Calculated properties

formula; symmetry; case; theory; remark; isotropic part of the ¹⁷O hyperfine tensor [MHz]; uniaxial hyperfine constant b of the oxygen-17 nucleus (A∥ = a + 2b) [MHz]; ¹⁷O nuclear quadrupole coupling e²Qq/h [MHz]; ∫(ρ↑ − ρ↓) dV over the atom's Voronoi cell [electrons]
α-quartz SiO2; P3221, No. 154; Ge_Si, charge -1, spin 1/2, about C1 symmetry, nucleus: O with 2 Si at 1.61 Å, 3.43 Å from the atom with the most spin; DD-PBE0 on HSE06 geometries; a lower, rearranged state exists; -9.50; -0.99; -5.58; 0.021